First-principles data

When tetragonal LaYAl2O6 (I-42m, No. 121) (-4.5% [001] uniaxial strain) is calculated with DFT (PBE) (remark: doubtful), the hole mass (harmonic mean over directions) is 1.923 m_e.
We ran GFN1-xTB (tight binding) on tetragonal ordered Ge0.5Si2.5N4 (I-4, No. 82) ((001) biaxial strain, ε_∥ = +3%, ε_⊥ = 0) (remark: doubtful) and found that its hole mass (harmonic mean over directions) is 2.732 m_e.
We ran DFT (PBEsol) on tetragonal La2PbS4 (I-42d, No. 122) ((110) plane strained biaxially by -0.8%) (remark: doubtful) and found that its hole mass (harmonic mean over directions) is 0.834 m_e.
We ran revPBE on cubic SrZrO3 (remark: doubtful) and found that its hole mass (harmonic mean over directions) is 1.330 m_e.
When LuAg2GaO4 (P-1) (P-1 order) is calculated with DFT (PBE), the hole mass (harmonic mean over directions) is 1.384 m_e and the energy relative to the C2/m order is -11.11 meV/atom.
We ran DFT-LDA on rhombohedral ScInGa2O6 (R3, No. 146) ((0001) plane strained biaxially by -1.5%) (remark: doubtful) and found that its hole mass (harmonic mean over directions) is 1.788 m_e.
When monoclinic WMoS2Se2 (Pm, No. 6) is calculated with GFN1-xTB (tight binding), the hole mass (harmonic mean over directions) is 0.997 m_e.
When monoclinic Zn2GaAl3O8 (Cm, No. 8) ((100) plane strained biaxially by +2.4%) is calculated with DFT (PBEsol) (remark: doubtful), the hole mass (harmonic mean over directions) is 1.460 m_e.
When tetragonal ordered PbCl0.4Br1.6 (P4/n, No. 85) is calculated with DFT (PBE) (remark: doubtful), the hole mass (harmonic mean over directions) is 1.430 m_e.
When monoclinic LiNbO3 (C2/m, No. 12) (+1% [010] uniaxial strain) is calculated with DFT-LDA (remark: doubtful), the hole mass (harmonic mean over directions) is 1.394 m_e.
When monoclinic Y2SiGeO7 (Cm, No. 8) (-3% axial strain along [010] at fixed cross-section) is calculated with r2SCAN meta-GGA (remark: doubtful), the hole mass (harmonic mean over directions) is 2.497 m_e.
We ran DFT-LDA on monoclinic ZnSnO2 (P2_1/m, No. 11) and found that its hole mass (harmonic mean over directions) is 1.037 m_e.
When LuTaO4 (I-4m2) is calculated with DFT-LDA, the hole mass (harmonic mean over directions) is 2.857 m_e, the shear modulus (Hill average) is 47.42 GPa, the Young's modulus (Hill average) is 131.4 GPa, the elastic constant C11 is 404.8 GPa and the elastic constant C12 is 102.8 GPa.
We ran DFT (PBE) on normal spinel MnGa2O4 (remark: doubtful) and found that its hole mass (harmonic mean over directions) is 3.678 m_e.
When monoclinic In2Ga3AlP6 (Cm, No. 8) ((100) plane strained biaxially by +0.8%) is calculated with DFT (PBEsol), the hole mass (harmonic mean over directions) is 0.250 m_e, the energy relative to the unstrained cell is 1.289 meV/atom and the mean in-plane stress, positive in tension is 1.248 GPa.
When monoclinic BaSrTi2O6 (Cm, No. 8) ((010) biaxial strain, ε_∥ = +1.6%, ε_⊥ = 0) is calculated with DFT (PBEsol) (remark: doubtful), the hole mass (harmonic mean over directions) is 1.276 m_e.
When a sheet of TeO2 is calculated with GLLB-SC, the hole mass (harmonic mean over directions) is 0.665 m_e.
When tetragonal Ba2Ca3As2O2 (I4/mmm, No. 139) is calculated with DFT (PBEsol), the hole mass (harmonic mean over directions) is 0.839 m_e, the shear modulus (Hill average) is 29.32 GPa, the Young's modulus (Hill average) is 73.19 GPa, the elastic constant C11 is 103.5 GPa and the elastic constant C12 is 43.80 GPa.
When tetragonal SnHfO4 (P-42_1m, No. 113) (+3% [110] uniaxial strain) is calculated with DFT (PBEsol), the hole mass (harmonic mean over directions) is 1.732 m_e, the energy relative to the unstrained cell is 11.34 meV/atom and the uniaxial stress, positive in tension is 9.966 GPa.
We ran LAK on InYAl4N6 (P3m1) and found that its hole mass (harmonic mean over directions) is 0.864 m_e.
When monoclinic ordered Cd0.25Mg0.75O (Cm, No. 8) is calculated with DFT (PBE), the hole mass (harmonic mean over directions) is 1.102 m_e.
We ran BLYP on monoclinic Pb3Ti2SnO9 (Cm, No. 8) and found that its hole mass (harmonic mean over directions) is 0.758 m_e.
We ran DFT (PBEsol) on orthorhombic SrPbHfTiO6 (Pmmm, No. 47) ((001) plane strained biaxially by -3%) and found that its hole mass (harmonic mean over directions) is 0.491 m_e, its energy relative to the unstrained cell is 27.44 meV/atom and its mean in-plane stress, positive in tension is -11.70 GPa.
We ran vdW-DF on orthorhombic GeF2 (Pnma, No. 62) (+3% axial strain along [010] at fixed cross-section) (remark: doubtful) and found that its hole mass (harmonic mean over directions) is 5.334 m_e.